{"compound": "C4Cl3CoO4Sn", "space_group": "#146", "method": "r2SCAN+D3(BJ)", "heat of formation [eV/atom]": -0.88}
{"compound": "MoCo3Si5", "space_group": "#119", "method": "SCAN+rVV10", "electronic density of states near the Fermi level (within about 0.2 eV) [states/eV per atom]": 0.292}
{"compound": "Al2W3Ni", "space_group": "#5", "system": "under an applied pressure of 8 GPa", "method": "PBEsol", "atomic volume [Å³ per atom]": 14.0}
{"compound": "CaV3O8", "space_group": "#12", "method": "optB88-vdW", "remark": "doubtful: it includes the strain energy of another functional's geometry", "heat of formation [eV/atom]": -2.88}
{"compound": "Sc5NiAg4", "space_group": "P4/mmm", "method": "PET-OMat-S (machine-learned potential)", "remark": "without LO-TO splitting", "maximum zone-center phonon frequency (no LO-TO splitting) [cm⁻¹]": 242}
{"compound": "La9Ir2Sn3", "space_group": "#164", "method": "r2SCAN", "density ρ [g/cc]": 7.109, "nearest-neighbor distance averaged over all atoms [Å]": 2.951, "lattice constant a [Å]": 7.597, "lattice parameter c [Å]": 9.302, "average distance from the Ir site to its 6 nearest neighbors [Å]": 2.753}
{"compound": "tetradymite-type Bi2Te2Se", "space_group": "R-3m", "system": "+1.5% uniaxial strain along [1-100]", "method": "rVV10", "atomic volume [Å³ per atom]": 34.2}
{"compound": "CrNi2Al3", "space_group": "P4/mmm", "method": "LDA", "remark": "not the ground state", "magnetization M [μ_B/atom]": 0.00}
{"compound": "TiSnS2Se2", "space_group": "#8", "system": "-2.4% strain along [010], no Poisson relaxation", "method": "r2SCAN+D3(BJ)", "nearest-neighbor distance averaged over all atoms [Å]": 2.499, "smallest first-neighbour distance of tin [Å]": 2.548, "distance from Sn to its farthest first-shell neighbor [Å]": 2.687}
{"compound": "Ga7N2P2Sb3", "space_group": "#160", "method": "r2SCAN", "heat of formation [eV/atom]": -0.05}
{"compound": "Sr2MnNbO6", "space_group": "Fm-3m", "system": "started as Fm-3m", "method": "SOGGA", "electronic density of states near the Fermi level (within about 0.2 eV) [states/eV per atom]": 0.201, "near-EF spin polarization [%]": -92.56, "maximum local spin moment [μ_B]": 1.957}
{"compound": "ScZrNO2", "space_group": "#24", "method": "PBEsol", "effective mass of electrons [m₀]": 0.55}
{"compound": "Cs2AgCl", "space_group": "Cmcm", "method": "SevenNet-0 (machine-learned potential)", "lowest zone-center optical phonon frequency (negative if imaginary) [cm⁻¹]": 24.74}
{"compound": "LaCrC2", "space_group": "#38", "system": "spin spiral, turn angle 120°", "method": "PBEsol", "atomic volume [Å³ per atom]": 14.0}
{"compound": "ScSb3Se4Te2", "system": "sheet, uniaxially strained in-plane by +3%, normal to a shortest lattice vector, remaining dimensions unchanged", "method": "r2SCAN", "hole effective mass mh* harmonically averaged over directions [m₀]": 0.602, "elastic strain energy [meV atom⁻¹]": 4.449, "in-plane uniaxial stress (+ tensile, − compressive) [N/m]": 1.625}
{"compound": "CsAlS2", "space_group": "#15", "system": "-0.75% strain applied along the [010] axis", "method": "HSE06", "distance from Cs to its farthest first-shell neighbor [Å]": 3.788, "average strain perpendicular to the loading direction [%]": 0.183}
{"compound": "β1-Cu3Al", "space_group": "Fm-3m", "system": "+1% uniaxial strain along [111]", "method": "PBEsol", "electronic density of states near the Fermi level (within about 0.2 eV) [states/eV per atom]": 0.267, "⟨vF⟩ [10⁵ m/s]": 11.76, "elastic strain energy [meV atom⁻¹]": 0.943, "uniaxial stress σ (positive in tension) [GPa]": 2.646}
{"compound": "VTi4S6Se4", "space_group": "P3m1", "method": "r2SCAN+rVV10", "magnetization M [μ_B/atom]": 0.07}
{"compound": "Lu2SnTe", "space_group": "I-42d", "method": "PBEsol", "lowest zone-center optical phonon frequency (negative if imaginary) [cm⁻¹]": 18.14}
{"compound": "Ta2MoSe4Te2", "space_group": "#156", "method": "rVV10", "remark": "without LO-TO splitting", "maximum zone-center phonon frequency (no LO-TO splitting) [cm⁻¹]": 274}
{"compound": "HfO2", "space_group": "Pca21", "method": "PBEsol", "effective mass of electrons [m₀]": 1.86}
{"compound": "Ta2W3Mo4", "space_group": "#164", "method": "HSE06", "theoretical bandgap [eV]": 0.00}
{"compound": "h-BN-type ZnO", "method": "sX-LDA", "theoretical Eg (direct) [eV]": 2.972, "measured": "ZnO (P63mc): band gap 3.37 eV (300 K)"}
{"compound": "VS", "space_group": "#225", "method": "RPA@PBEsol", "remark": "not the ground state; doubtful: it includes the strain energy of another functional's geometry", "heat of formation [eV/atom]": -0.79, "measured": "VS (B8, P63/mmc): formation enthalpy -188 kJ/mol (298 K)"}
{"compound": "LaNiO6Br", "space_group": "#149", "system": "spin spiral, turn angle 120°", "method": "revPBE0", "theoretical bandgap [eV]": 2.88}
{"compound": "PbSnTe2", "space_group": "#12", "method": "PBEsol", "atomic volume [Å³ per atom]": 32.0}
{"compound": "MgCeRu2P2", "space_group": "#164", "method": "HSE06", "electronic density of states near the Fermi level (within about 0.2 eV) [states/eV per atom]": 0.549}
{"compound": "Mn2W3Sn", "space_group": "Cmmm", "method": "PBEsol", "atomic volume [Å³ per atom]": 14.7}
{"compound": "Pd2CrTe4", "space_group": "C2/m", "system": "spins up-down-up-down", "method": "PBEsol", "maximum local spin moment [μ_B]": 2.653, "relative energy (ferromagnetic start = 0) [meV per Cr atom]": 22.47, "electronic density of states near the Fermi level (within about 0.4 eV) [states/eV per atom]": 0.630}
{"compound": "rocksalt MgTe", "system": "-0.5% strain applied along the [001] axis", "method": "HSE06+BSE", "optical reflectance for 589 nm light [%]": 29.88, "refractive index n (λ = 589 nm)": 3.412}
{"compound": "TaPdNi2", "space_group": "#123", "method": "LDA", "theoretical bandgap [eV]": 0.00}
{"compound": "Cs2RbRhO6", "space_group": "Fm-3m", "system": "+2% biaxial strain in the (001) plane, other dimensions held", "method": "r2SCAN", "nearest-neighbor distance averaged over all atoms [Å]": 2.233, "smallest first-neighbour distance of rubidium [Å]": 2.723, "distance from Rb to its farthest first-shell neighbor [Å]": 2.806}